First-principles data

Compound & Space group & Method & Result & experiment \\
\hline
CuRuBa₂N & P4/mmm & r2SCAN+rVV10 & incompressibility 65 GPa & - \\
Li4Pb3O8 & R-3m & r2SCAN & average Bader volume of Li 3.5 Å^3; average Bader volume of Pb 13.7 Å^3; average Bader volume of O 16.7 Å^3 & - \\
MgLiAsO₄ & Cmcm & r2SCAN & atomic volume 11 Å^3/atom & - \\
GaZnNiMn & F4̄3m & r2SCAN & average Bader volume of Mn 11.7 Å^3; average Bader volume of Ni 13.3 Å^3; average Bader volume of Zn 12.6 Å^3; average Bader volume of Ga 14.2 Å^3 & - \\
RbCs₂PO₄ & Imm2 & r2SCAN & effective mass of holes in the b direction 4.1 mₑ; m*h,∥c 16 mₑ; mh* along a 22 mₑ & - \\
Zn₅AuBa₂ & Cmcm & r2SCAN & ρλ figure of merit along the worst transport axis 38.7 ×10⁻¹⁶ Ω m² & - \\
NSe₂ & P1 & r2SCAN + SOC & spin-splitting energy ΔE (VB) 22 meV; linear spin-splitting coefficient for holes 0.44 eV Å; SOC-induced conduction-band spin splitting 95 meV; k-linear conduction-band spin-splitting coefficient 0.47 eV Å & - \\
Ca₃AsP & P2₁/c & r2SCAN+rVV10 & average Bader volume of Ca 15.4 Å^3; average Bader volume of As 44.9 Å^3; average Bader volume of P 40.8 Å^3 & - \\
BaO & Pm3̄n & r2SCAN+rVV10 & electron band mass 0.55 mₑ & BaO (phase not stated): electron mass 0.59 m_e (600 K, Hall mobility) \\
SnAuCu & I4/mmm & r2SCAN & electric field gradient (EFG) Vzz at copper nuclei -3.44 ×10²¹ V/m²; (Vxx − Vyy)/Vzz at the Cu site 0.61; abs(CQ) for Cu 18.3 MHz; highest-frequency Cu NQR line 9.69 MHz; electric field gradient (EFG) Vzz at tin nuclei -8.43 ×10²¹ V/m²; (Vxx − Vyy)/Vzz at the Sn site 0.00 & - \\
RhScCa₂O₆ & P2₁/c & r2SCAN & ρλ figure of merit along the worst transport axis 40.8 ×10⁻¹⁶ Ω m²; transport spin polarization -100 % & - \\
Rh₄ScLa₂As₃ & P4̄m2 & r2SCAN & average La Bader charge 1.53 e; average Sc Bader charge 1.49 e; average Rh Bader charge -0.72 e; average As Bader charge -0.57 e & - \\
GaAg₄Mg₃ & I4/mmm & r2SCAN & stiffness coefficient c11 137 GPa; stiffness coefficient c12 25.6 GPa; stiffness coefficient c13 69.1 GPa; stiffness coefficient c33 91.3 GPa; stiffness coefficient c44 53.9 GPa; stiffness coefficient c66 13.3 GPa & - \\
Ta₂Ti₄C₃P₃ & C2/c & r2SCAN & ρλ figure of merit along the worst transport axis 32.8 ×10⁻¹⁶ Ω m² & - \\
HfTiC2 & R-3m & r2SCAN & average Hf Bader charge 2.03 e; average Ti Bader charge 1.81 e; average C Bader charge -1.92 e & - \\
U₂CrSrN₅ & Immm & r2SCAN shifted to the HSE06 gap & zero-frequency electronic refractive index 3.40; ε_inf 11.5; n at 589 nm 3.82; birefringence in the long-wavelength limit 0.469; birefringence value (Δn) at λ = 589 nm 0.808; photon energy at which the direct absorption coefficient reaches 1 μm⁻¹ 1.69 eV & - \\
Sr3Rh4Si4 & I-43m & r2SCAN & electric field gradient (EFG) Vzz at silicon nuclei -3.99 ×10²¹ V/m²; (Vxx − Vyy)/Vzz at the Si site 0.00 & - \\
Na₂S₂O₃ & P2₁/c & r2SCAN & stiffness coefficient c44 15.4 GPa; stiffness coefficient c55 14.1 GPa; stiffness coefficient c66 19.9 GPa; stiffness coefficient c15 5.1 GPa; stiffness coefficient c25 0.7 GPa; stiffness coefficient c35 2.6 GPa & - \\
InTlLi₂S₄ & I4̄ & r2SCAN & electron occupation of the 6s subshell per thallium atom 1.1; occupied Tl 6s band centre relative to the VBM -6.00 eV; electron occupation of the 6p subshell per thallium atom 1.5; electron occupation of the 5s subshell per indium atom 0.9; occupied In 5s band centre relative to the VBM -5.63 eV; electron occupation of the 5p subshell per indium atom 1.5 & - \\
Pd₃CdK₄O₈ & C2/m & HSE06 & bandgap calculated with spin–orbit coupling (SOC) 1.90 eV & - \\
MnAl2Si & P63/mmc & r2SCAN & formation enthalpy -0.2 eV atom⁻¹ & - \\
BiSb2As & R3m & r2SCAN+rVV10 & reflectance at 450 nm 65 %; reflectance at 550 nm 60 %; reflectance at 633 nm 55 %; reflectance at 650 nm 55 % & - \\
Mn₂Tl₃Br₈ & C2/m & HSE06 & theoretical band gap in one spin channel 4.56 eV & - \\
V₂Mn₂MgO₈ & Amm2 & r2SCAN+U & formation enthalpy -2.4 eV atom⁻¹ & - \\
WTa₂Te₆ & C2/m & r2SCAN+rVV10 & fraction of incident sunlight absorbed by an opaque specimen 61 %; luminous transmittance of a 10 nm thick film 34 %; width of the energy range where the principal components of Re ε differ in sign 0.00 eV; average imaginary part of the interband relative permittivity (800–2500 nm) 13 & - \\
Zn₃Pd₁₂Nb & P4/mmm & r2SCAN & CIE 1976 lightness 84; a* value -2; CIE 1976 b* coordinate 8; colour coordinate C* (CIELAB) 8 & - \\
YFrTe₂ & R3̄m & r2SCAN+rVV10 & DOS effective mass md* of the conduction band 1.2 mₑ; effective density of states at the conduction band edge at 300 K 3.3e+19 cm^-3; energy difference between the first and second conduction bands 1.74 eV; hole eff. mass 0.57 mₑ; valence-band density-of-states effective mass 1.2 mₑ; effective density of states for holes at T = 300 K 3.4e+19 cm^-3 & - \\
TiCaCsF₆ & C2/m & r2SCAN+U shifted to the HSE06 gap & RI (589 nm, ⊥ bc plane) 1.46; refractive index at 589 nm for light polarized along b 1.46; refractive index nc at 589 nm 1.50 & - \\
TiZr₅ & P6̄2m & r2SCAN & stiffness coefficient c11 150 GPa; stiffness coefficient c12 68.4 GPa; stiffness coefficient c13 66.9 GPa; stiffness coefficient c33 172 GPa; stiffness coefficient c44 39.3 GPa & - \\
Sn₂CaCs₂S₄ & C2/m & HSE06 & theoretical Eg^dir 1.68 eV; bandgap calculated with spin–orbit coupling (SOC) 1.54 eV; theoretical direct band gap with SOC 1.67 eV & - \\
CoMg₃Y & P2₁/m & r2SCAN & plasma frequency 2.26 eV; √⟨v_F²⟩ 2.73 ×10⁵ m/s; ρ·λ 29.4 ×10⁻¹⁶ Ω m²; minimum plasma energy ħω_p 1.95 eV; ωp,max 2.63 eV; resistivity–mean free path product along the best axis 23.0 ×10⁻¹⁶ Ω m² & - \\
Y₁₃Gd₃O₂₄ & C2 & r2SCAN & electron occupation of the 2p subshell per oxygen atom 4.9; occupied O 2p band centre relative to the VBM -1.47 eV & - \\